Relaxed structures from a DFT study of interstitial H near the interface of amorphous SiO2 on monolayer MoS2

They can include metastable forms and reference structures, such as a clean host or a free molecule. Learned potentials proposed many of the starting structures, and made any amorphous part.

A periodic cell (H9Mo16O86S32Si41, charge -1), relaxed in r2SCAN+rVV10:
184
Lattice="12.6898 0 0 0 10.9897 0 0 0 22.2049" pbc="T T T"
S 0.858 0.081 1.534
S 4.026 0.083 1.53
S 7.198 0.082 1.525
S 10.377 0.076 1.523
S 2.442 2.835 1.528
S 5.617 2.829 1.526
S 8.792 2.823 1.524
S 11.964 2.829 1.523
S 0.861 5.582 1.529
S 4.029 5.576 1.532
S 7.201 5.567 1.526
S 10.38 5.575 1.525
S 5.614 8.325 1.526
S 8.794 8.331 1.524
S 11.957 8.32 1.535
S 2.453 8.325 1.561
Mo 0.86 1.915 3.085
Mo 4.031 1.917 3.081
Mo 7.205 1.913 3.082
Mo 10.377 1.909 3.081
Mo 2.444 4.662 3.09
Mo 5.616 4.657 3.086
Mo 8.795 4.655 3.08
Mo 11.963 4.664 3.08
Mo 0.853 7.407 3.094
Mo 4.04 7.402 3.093
Mo 7.21 7.407 3.071
Mo 10.371 7.406 3.085
Mo 2.445 10.165 3.099
Mo 5.615 10.158 3.086
Mo 8.784 10.152 3.079
Mo 11.96 10.153 3.087
S 4.033 0.096 4.643
S 7.202 0.083 4.642
S 10.363 0.072 4.627
S 2.445 2.828 4.644
S 5.619 2.827 4.642
S 8.794 2.825 4.641
S 11.963 2.838 4.625
S 0.853 5.574 4.649
S 4.034 5.571 4.649
S 7.209 5.575 4.634
S 10.372 5.572 4.638
S 5.634 8.318 4.631
S 8.781 8.319 4.635
S 11.953 8.322 4.649
S 0.852 0.088 4.651
S 2.447 8.325 4.65
O 11.215 1.384 7.139
H 4.543 8.573 7.109
O 4.494 9.501 7.352
H 10.825 0.591 7.521
H 12.024 6.836 7.622
O 11.008 3.969 7.722
H 10.186 8.278 7.696
O 9.631 9.077 7.683
O 11.115 6.656 7.88
O 7.113 9.755 7.908
O 0.676 2.768 7.981
Si 11.739 2.575 8.102
Si 5.594 10.036 8.419
O 5.266 0.615 8.616
Si 10.874 5.258 8.708
Si 8.36 9.054 8.685
O 3.118 2.136 8.92
O 8.005 7.546 9.149
O 9.36 5.313 9.247
Si 1.565 2.316 9.281
O 5.572 3.06 9.425
Si 4.597 1.781 9.506
O 6.665 5.353 9.494
O 0.931 0.869 9.747
O 11.423 2.208 9.663
O 12.012 5.096 9.833
Si 8.057 6.095 9.829
O 5.509 9.258 9.823
O 8.66 9.908 10.016
O 4.08 5.062 10.139
Si 5.562 4.446 10.255
O 11.154 10.699 10.338
O 1.685 5.994 10.447
Si 12.153 0.982 10.463
O 1.3 3.411 10.465
O 3.74 7.559 10.632
Si 0.6 4.846 10.794
Si 3.195 6.103 11.008
Si 4.502 8.895 11.03
Si 9.653 10.704 10.982
O 9.127 1.257 11.092
O 4.496 1.452 11.082
O 3.447 10.103 11.221
O 8.149 6.058 11.441
O 5.84 4.319 11.854
O 12.428 1.284 12.015
Si 3.715 0.455 12.097
O 10.596 6.003 12.083
O 9.178 3.664 12.197
O 5.445 8.71 12.337
O 6.997 2.136 12.389
Si 8.622 2.147 12.353
O 0.205 5.022 12.36
Si 9.187 5.288 12.411
O 9.633 10.057 12.468
O 2.372 1.214 12.555
O 3.292 5.761 12.592
O 1.031 10.041 12.853
Si 0.9 0.643 12.969
Si 11.924 6.176 13.021
O 12.505 7.656 12.977
Si 6.036 3.256 13.053
O 4.688 0.012 13.322
O 2.34 8.056 13.362
Si 5.742 9.783 13.519
O 7.239 10.363 13.467
O 9.069 1.311 13.685
O 4.644 2.711 13.692
Si 8.805 10.684 13.726
Si 2.851 6.65 13.896
Si 0.756 8.717 13.864
O 8.858 5.57 13.959
O 6.839 3.861 14.338
O 0.494 1.135 14.454
O 11.402 5.883 14.543
O 12.185 9.679 14.709
O 1.66 5.899 14.754
O 4.173 6.743 14.885
O 5.558 9.038 14.93
Si 9.895 6.001 15.123
O 9.256 10.073 15.127
Si 4.023 2.721 15.201
H 1.089 8.245 15.234
O 2.848 3.782 15.302
Si 12.669 10.969 15.495
O 3.409 1.291 15.633
O 9.353 7.456 15.574
Si 4.796 7.909 15.803
Si 6.737 3.603 15.934
Si 1.809 4.822 15.942
O 5.197 3.191 16.238
Si 9.241 8.918 16.237
O 11.517 0.628 16.412
O 7.679 2.366 16.437
O 9.82 4.972 16.371
O 1.313 10.736 16.438
O 0.489 4 16.464
O 3.622 8.662 16.635
O 7.239 4.895 16.794
Si 2.468 0.792 16.861
O 5.89 7.4 16.919
O 7.857 9.126 17.091
O 10.534 9.056 17.182
O 2.413 5.529 17.288
Si 8.702 4.962 17.539
O 1.799 2.048 17.628
Si 0.584 3.104 17.837
O 3.461 0.05 17.899
Si 11.104 0.985 17.916
Si 6.623 8.463 17.927
O 9.509 1.185 17.952
Si 8.259 2.181 17.954
Si 3.784 9.467 18.03
O 11.92 2.343 18.298
O 8.995 6.263 18.427
O 5.384 9.416 18.436
O 8.787 3.638 18.466
H 6.539 0.949 18.732
O 12.627 8.471 18.711
Si 11.161 9.158 18.659
Si 2.139 5.302 18.883
O 7.101 1.691 18.973
O 1.042 4.105 19.028
O 11.388 10.748 18.959
O 2.707 8.845 19.061
H 4.11 4.319 19.236
O 7.321 7.95 19.303
O 3.531 4.966 19.646
O 1.529 6.601 19.6
Si 8.814 7.356 19.608
Si 1.296 8.197 19.562
O 10.049 8.421 19.616
O 0.956 8.799 21.026
O 8.839 6.683 21.076
H 8.092 6.134 21.333
H 1.669 8.796 21.675

A periodic cell (H9Mo16O86S32Si41, charge +1), relaxed in HSE06+D3(BJ):
184
Lattice="12.6898 0 0 0 10.9897 0 0 0 22.2049" pbc="T T T"
S 0.75 0.099 1.514
S 3.921 0.101 1.505
S 7.096 0.1 1.504
S 10.273 0.093 1.507
S 5.515 2.845 1.505
S 8.69 2.841 1.506
S 11.86 2.846 1.506
S 2.338 2.851 1.507
S 0.756 5.597 1.511
S 3.923 5.588 1.507
S 7.102 5.584 1.509
S 10.28 5.59 1.514
S 2.343 8.341 1.537
S 5.514 8.339 1.506
S 8.693 8.348 1.51
S 11.849 8.337 1.52
Mo 0.756 1.931 3.045
Mo 3.927 1.933 3.039
Mo 7.101 1.93 3.044
Mo 10.273 1.927 3.044
Mo 2.341 4.678 3.05
Mo 5.511 4.674 3.042
Mo 8.692 4.67 3.044
Mo 11.861 4.679 3.044
Mo 3.931 7.415 3.045
Mo 7.11 7.422 3.035
Mo 5.51 10.178 3.041
Mo 8.68 10.17 3.043
Mo 0.749 7.423 3.054
Mo 10.268 7.422 3.051
Mo 2.34 10.182 3.053
Mo 11.856 10.171 3.051
S 0.752 0.104 4.59
S 3.926 0.112 4.578
S 7.094 0.099 4.581
S 10.258 0.09 4.57
S 2.343 2.844 4.583
S 5.513 2.845 4.581
S 8.689 2.84 4.584
S 11.862 2.854 4.565
S 0.751 5.591 4.59
S 3.93 5.588 4.585
S 7.104 5.59 4.575
S 10.27 5.586 4.581
S 2.344 8.342 4.584
S 5.524 8.331 4.556
S 8.679 8.338 4.582
S 11.852 8.338 4.591
H 4.961 8.89 6.667
O 11.217 1.356 7.088
H 11.815 6.648 7.156
O 4.664 9.559 7.292
H 10.778 0.571 7.419
O 11.017 3.947 7.686
H 10.263 8.308 7.714
O 11.082 6.624 7.776
O 9.725 9.113 7.768
O 0.673 2.719 7.929
Si 11.734 2.544 8.032
O 7.235 9.851 8.02
Si 5.68 10.074 8.42
Si 10.876 5.253 8.634
O 5.316 0.629 8.711
Si 8.443 9.052 8.74
O 3.135 2.127 8.897
O 8.022 7.538 9.117
Si 1.579 2.317 9.217
O 9.381 5.306 9.239
Si 4.598 1.803 9.522
O 5.551 3.093 9.473
O 6.659 5.36 9.507
O 11.413 2.197 9.607
O 0.956 0.896 9.772
O 12.027 5.135 9.766
Si 8.069 6.088 9.787
O 5.511 9.246 9.796
O 8.768 9.776 10.153
Si 5.585 4.465 10.309
O 4.103 5.086 10.306
Si 12.171 1.041 10.447
O 1.325 3.444 10.376
O 1.7 6.033 10.464
O 11.225 10.72 10.453
Si 0.612 4.86 10.704
O 3.762 7.593 10.797
O 4.455 1.5 11.109
Si 3.182 6.142 11.082
Si 4.6 8.912 11.054
Si 9.723 10.658 11.06
O 9.128 1.183 11.168
O 3.523 10.085 11.339
O 8.147 6.048 11.408
O 5.917 4.301 11.901
O 12.479 1.44 11.996
O 10.579 5.955 12.009
Si 3.809 0.463 12.147
O 9.176 3.63 12.187
O 0.207 4.983 12.291
O 5.597 8.775 12.335
Si 8.642 2.12 12.392
Si 9.167 5.255 12.354
O 7.026 2.09 12.488
O 0.773 10.045 12.537
O 9.755 10.055 12.583
O 2.42 1.09 12.684
O 3.134 5.891 12.695
O 12.523 7.595 12.797
Si 0.89 0.643 12.857
Si 11.902 6.104 12.911
Si 6.083 3.251 13.103
O 4.839 0.066 13.342
Si 0.736 8.733 13.464
Si 5.84 9.801 13.558
O 9.143 1.322 13.747
O 4.677 2.736 13.739
O 2.235 8.171 13.706
O 7.369 10.298 13.676
Si 8.909 10.702 13.803
O 8.876 5.546 13.908
Si 2.793 6.683 14.054
O 0.487 0.873 14.414
O 6.878 3.855 14.391
O 11.416 5.955 14.456
O 1.614 5.991 14.948
O 4.146 6.795 14.945
O 5.544 9.05 14.94
O 0.141 9.274 14.911
Si 9.906 6.017 15.044
Si 4.069 2.797 15.242
O 9.517 10.136 15.23
O 2.897 3.873 15.277
O 9.34 7.488 15.439
Si 0.312 10.74 15.531
O 3.458 1.376 15.731
Si 4.818 7.945 15.848
H 10.704 10.83 15.814
Si 6.774 3.592 15.98
Si 1.841 4.812 16.034
O 11.55 0.187 16.299
O 5.22 3.268 16.287
O 9.901 5.032 16.316
Si 9.258 8.853 16.257
O 7.645 2.291 16.449
O 0.556 3.89 16.457
O 3.668 8.712 16.694
O 1.42 10.878 16.659
O 7.352 4.836 16.85
O 5.926 7.391 16.913
Si 2.651 0.894 17.04
O 7.867 9.123 17.035
O 10.546 8.876 17.213
O 2.411 5.424 17.424
Si 8.841 4.894 17.528
O 9.613 1.061 17.664
O 2.005 2.149 17.814
Si 11.161 0.795 17.879
Si 8.38 2.091 17.883
Si 0.656 3.058 17.859
Si 6.679 8.419 17.934
O 3.617 0.067 18.011
O 12.07 2.084 18.073
Si 3.862 9.458 18.12
O 9.034 3.505 18.333
O 9.118 6.138 18.485
O 5.46 9.355 18.497
O 0.019 8.395 18.661
Si 11.209 8.983 18.69
H 6.78 0.857 18.9
O 11.39 10.602 18.928
O 7.39 1.581 19.04
Si 2.072 5.214 19.016
O 0.858 4.106 19.063
O 2.744 8.841 19.095
O 7.438 7.878 19.245
Si 1.344 8.171 19.603
H 3.724 3.86 19.701
O 1.587 6.583 19.676
Si 8.876 7.227 19.656
O 10.137 8.27 19.665
O 3.37 4.737 19.839
O 0.916 8.827 20.999
O 8.823 6.582 21.113
H 8.022 6.195 21.473
H 1.509 8.755 21.757

A periodic cell (H9Mo16O86S32Si41, net moment 1 μB), relaxed in HSE06+D3(BJ):
184
Lattice="12.6898 0 0 0 10.9897 0 0 0 22.2049" pbc="T T T"
S 0.836 0.03 1.544
S 4.005 0.032 1.54
S 7.178 0.029 1.538
S 10.356 0.022 1.534
S 2.422 2.784 1.539
S 5.598 2.778 1.54
S 8.771 2.772 1.535
S 11.944 2.777 1.533
S 0.842 5.53 1.541
S 4.009 5.522 1.546
S 7.181 5.516 1.544
S 10.36 5.523 1.538
S 5.596 8.27 1.544
S 8.773 8.277 1.54
S 11.934 8.267 1.548
S 2.434 8.27 1.577
Mo 0.839 1.863 3.075
Mo 4.01 1.865 3.073
Mo 7.185 1.86 3.075
Mo 10.356 1.857 3.071
Mo 2.424 4.609 3.084
Mo 5.595 4.605 3.081
Mo 8.775 4.601 3.073
Mo 11.943 4.611 3.07
Mo 4.017 7.347 3.087
Mo 0.832 7.354 3.086
Mo 7.192 7.353 3.071
Mo 10.351 7.353 3.078
Mo 2.424 10.114 3.088
Mo 5.594 10.109 3.078
Mo 8.765 10.1 3.073
Mo 11.94 10.101 3.079
S 0.832 0.036 4.621
S 4.009 0.047 4.612
S 7.182 0.031 4.614
S 10.344 0.021 4.598
S 2.424 2.775 4.616
S 5.598 2.773 4.616
S 8.775 2.771 4.613
S 11.943 2.786 4.592
S 0.831 5.521 4.621
S 4.012 5.517 4.624
S 7.19 5.52 4.611
S 10.353 5.518 4.607
S 2.424 8.274 4.621
S 5.61 8.266 4.601
S 8.765 8.269 4.612
S 11.934 8.27 4.62
H 4.896 8.828 6.757
O 11.099 1.4 7.111
H 11.836 6.728 7.24
O 4.597 9.541 7.327
H 10.778 0.574 7.475
O 10.971 3.983 7.676
H 10.191 8.312 7.702
O 9.656 9.12 7.739
O 11.04 6.66 7.771
O 0.617 2.735 7.903
Si 11.678 2.578 8.039
O 7.166 9.857 7.995
Si 5.625 10.099 8.433
Si 10.833 5.286 8.63
O 5.256 0.662 8.674
Si 8.386 9.084 8.732
O 3.083 2.155 8.856
O 7.977 7.574 9.14
Si 1.529 2.34 9.194
O 9.336 5.344 9.22
Si 4.54 1.832 9.503
O 5.495 3.122 9.456
O 6.625 5.386 9.492
O 11.385 2.247 9.616
O 0.906 0.922 9.749
O 11.993 5.165 9.746
Si 8.029 6.117 9.797
O 5.486 9.316 9.833
O 8.716 9.854 10.109
O 1.287 3.473 10.344
Si 5.538 4.497 10.291
O 4.06 5.126 10.27
O 1.658 6.059 10.434
O 11.174 10.76 10.414
Si 12.13 1.072 10.45
Si 0.576 4.886 10.691
O 3.708 7.633 10.717
Si 9.674 10.711 11.043
O 9.102 1.245 11.143
O 4.378 1.522 11.082
Si 3.14 6.185 11.051
Si 4.528 8.948 11.055
O 3.445 10.117 11.314
O 8.116 6.061 11.412
O 5.867 4.354 11.878
O 12.435 1.463 11.991
O 10.554 5.977 11.995
Si 3.729 0.492 12.134
O 9.153 3.664 12.214
O 0.175 5 12.272
O 6.991 2.15 12.444
Si 8.61 2.149 12.393
Si 9.145 5.287 12.374
O 5.48 8.771 12.357
O 0.729 10.065 12.521
O 9.697 10.087 12.543
O 2.351 1.126 12.675
O 3.109 5.95 12.661
O 12.505 7.61 12.766
Si 0.823 0.657 12.886
Si 11.877 6.129 12.901
Si 6.067 3.308 13.084
O 4.764 0.093 13.316
Si 0.679 8.764 13.473
Si 5.776 9.835 13.545
O 7.294 10.349 13.556
O 9.078 1.331 13.73
O 4.673 2.787 13.726
O 2.188 8.202 13.701
Si 8.85 10.703 13.792
O 8.866 5.618 13.919
Si 2.764 6.724 14.037
O 0.413 0.874 14.422
O 6.875 3.931 14.351
O 11.405 5.969 14.444
O 1.601 5.987 14.914
O 4.13 6.834 14.91
O 5.504 9.108 14.947
O 0.057 9.279 14.891
Si 9.908 6.041 15.072
Si 4.079 2.854 15.235
O 2.821 3.826 15.229
O 9.366 10.079 15.171
O 9.36 7.479 15.548
Si 0.285 10.734 15.573
O 3.609 1.408 15.76
Si 4.807 7.965 15.839
Si 6.768 3.696 15.95
Si 1.809 4.802 16.001
O 5.197 3.452 16.25
O 9.912 4.996 16.301
Si 9.254 8.91 16.273
O 7.595 2.371 16.409
O 1.667 10.712 16.396
O 11.798 0.214 16.526
O 0.524 3.917 16.48
O 3.66 8.671 16.732
O 7.371 4.927 16.819
O 5.929 7.398 16.878
Si 2.693 0.831 16.955
H 12.232 6.524 17.116
O 7.856 9.134 17.085
O 10.513 8.95 17.264
O 2.456 5.419 17.356
O 9.624 1.143 17.546
Si 8.853 4.915 17.52
O 1.889 2.017 17.691
Si 8.373 2.107 17.817
Si 11.167 0.845 17.86
Si 0.628 3.03 17.858
Si 6.672 8.4 17.936
O 3.639 0.062 18.008
Si 3.854 9.453 18.137
O 11.984 2.2 18.214
O 8.958 3.531 18.342
O 9.181 6.143 18.486
O 5.445 9.312 18.53
Si 11.135 9.116 18.743
H 6.803 0.794 18.761
O 12.661 8.573 18.755
Si 2.104 5.258 18.945
O 7.378 1.536 18.951
O 11.217 10.719 19.044
O 1.001 4.057 19.052
O 2.723 8.872 19.127
O 7.411 7.802 19.241
O 1.49 6.607 19.543
H 3.963 4.177 19.56
Si 8.884 7.228 19.646
Si 1.31 8.207 19.607
O 10.096 8.315 19.706
O 3.44 4.943 19.796
O 8.827 6.572 21.11
O 0.978 8.735 21.088
H 8.045 6.093 21.388
H 1.651 8.631 21.768

A periodic cell (H9Mo16O86S32Si41, charge -1), relaxed in HSE06+D3(BJ):
184
Lattice="12.6898 0 0 0 10.9897 0 0 0 22.2049" pbc="T T T"
S 0.66 0.06 1.564
S 3.832 0.064 1.564
S 7.003 0.063 1.567
S 10.176 0.055 1.56
S 2.248 2.817 1.562
S 5.425 2.813 1.568
S 8.595 2.806 1.565
S 11.766 2.811 1.558
S 7.006 5.549 1.577
S 0.665 5.562 1.568
S 3.836 5.554 1.574
S 10.185 5.556 1.57
S 2.26 8.3 1.601
S 5.423 8.302 1.572
S 8.597 8.312 1.572
S 11.758 8.298 1.572
Mo 0.665 1.894 3.096
Mo 3.835 1.898 3.097
Mo 7.009 1.893 3.105
Mo 10.181 1.889 3.098
Mo 2.249 4.642 3.109
Mo 5.42 4.638 3.111
Mo 8.6 4.635 3.105
Mo 11.768 4.644 3.099
Mo 0.657 7.387 3.112
Mo 3.841 7.379 3.115
Mo 7.018 7.387 3.102
Mo 10.176 7.387 3.108
Mo 2.248 10.146 3.108
Mo 5.417 10.142 3.105
Mo 8.588 10.133 3.103
Mo 11.764 10.134 3.101
S 0.657 0.068 4.641
S 3.829 0.08 4.635
S 7.004 0.063 4.643
S 10.168 0.053 4.623
S 2.248 2.806 4.638
S 5.42 2.804 4.644
S 8.601 2.803 4.643
S 11.771 2.815 4.614
S 0.657 5.555 4.647
S 7.015 5.553 4.643
S 10.179 5.551 4.64
S 2.248 8.309 4.646
S 5.432 8.299 4.628
S 8.591 8.303 4.646
S 11.761 8.307 4.645
S 3.835 5.55 4.651
H 4.809 8.97 6.775
O 11.132 1.299 7.076
O 4.622 9.739 7.319
H 12.034 6.714 7.359
H 10.782 0.5 7.476
O 11.042 3.899 7.611
O 11.167 6.588 7.745
O 0.677 2.591 7.829
H 10.249 8.3 7.765
O 9.717 9.107 7.818
Si 11.733 2.487 7.987
O 7.19 9.744 8.022
Si 5.675 10.075 8.494
Si 10.943 5.2 8.587
O 3.144 1.958 8.793
Si 8.436 9.054 8.808
O 5.425 0.626 8.901
Si 1.588 2.178 9.121
O 9.457 5.288 9.179
O 8.127 7.54 9.261
O 5.454 3.155 9.424
O 6.803 5.307 9.471
Si 4.577 1.82 9.564
O 11.437 2.163 9.559
O 0.919 0.786 9.684
O 12.127 5.017 9.654
Si 8.188 6.044 9.849
O 5.45 9.145 9.788
O 4.245 5.34 10.146
O 8.676 9.942 10.13
O 1.408 3.329 10.251
Si 5.625 4.531 10.25
O 1.755 5.923 10.319
Si 12.154 0.976 10.405
O 11.162 10.692 10.407
Si 0.697 4.741 10.615
O 3.499 7.742 10.765
Si 3.187 6.199 10.989
Si 4.467 8.968 11.04
Si 9.682 10.724 11.094
O 9.217 1.29 11.237
O 4.327 1.665 11.157
O 3.501 10.246 11.209
O 8.265 5.938 11.448
O 5.869 4.369 11.84
O 12.464 1.372 11.935
O 10.74 5.882 11.909
Si 3.717 0.55 12.155
O 0.343 4.823 12.184
O 5.399 8.78 12.35
O 7.103 2.239 12.484
Si 8.724 2.172 12.517
O 9.313 3.671 12.462
Si 9.34 5.319 12.494
O 0.751 9.947 12.513
O 3.207 5.871 12.582
O 9.679 10.052 12.568
O 2.312 1.067 12.742
O 12.661 7.412 12.819
Si 0.787 0.546 12.882
Si 12.029 5.901 12.905
Si 6.175 3.41 13.093
O 4.738 0.108 13.325
Si 0.783 8.629 13.464
Si 5.732 9.833 13.542
O 7.247 10.343 13.491
O 2.329 8.135 13.63
O 9.092 1.255 13.814
O 4.83 2.844 13.801
Si 8.804 10.636 13.822
O 9.084 5.922 13.943
Si 2.872 6.645 13.964
O 6.985 4.152 14.291
O 11.533 5.502 14.348
O 0.253 0.747 14.382
O 1.71 5.895 14.826
O 4.223 6.759 14.855
O 0.26 9.148 14.916
O 5.462 9.108 14.945
Si 10.168 6.372 15.129
H 10.98 7.605 15.053
O 9.207 9.965 15.204
Si 4.306 2.922 15.335
O 2.972 3.785 15.355
Si 0.454 10.625 15.543
Si 4.816 7.914 15.815
O 3.981 1.46 15.922
Si 6.983 3.868 15.894
O 8.863 7.367 15.899
Si 1.879 4.776 15.982
O 1.968 10.771 16.062
O 7.817 2.505 16.209
O 5.422 3.626 16.273
O 10.217 5.295 16.393
Si 8.994 8.864 16.38
O 0.628 3.854 16.469
O 3.626 8.547 16.715
O 12.144 10.952 16.725
O 7.606 5.018 16.828
Si 2.885 0.801 16.899
O 5.927 7.367 16.862
O 9.891 1.189 17.198
O 2.427 5.505 17.331
O 10.294 9 17.334
O 7.651 9.32 17.25
Si 9.105 5.027 17.5
O 2.001 1.929 17.628
Si 8.657 2.16 17.56
Si 11.309 0.78 17.823
Si 0.761 2.953 17.829
Si 6.578 8.344 17.997
O 3.633 10.91 18.017
Si 3.753 9.304 18.142
O 12.136 2.116 18.221
O 9.244 3.541 18.161
H 7.407 0.58 18.48
O 7.706 1.47 18.676
O 9.302 6.046 18.726
O 5.278 9.07 18.681
O 12.481 8.535 18.758
Si 10.974 9.141 18.774
Si 2.091 5.292 18.911
O 1.155 3.964 19.033
O 2.533 8.782 19.058
O 11.104 10.747 19.077
O 7.373 7.665 19.223
H 4.176 4.643 19.344
O 1.291 6.536 19.529
Si 1.129 8.142 19.579
O 3.472 5.151 19.747
Si 8.849 7.204 19.731
O 9.978 8.376 19.814
O 0.85 8.672 21.077
O 8.706 6.658 21.246
H 7.975 6.066 21.424
H 1.556 8.576 21.722
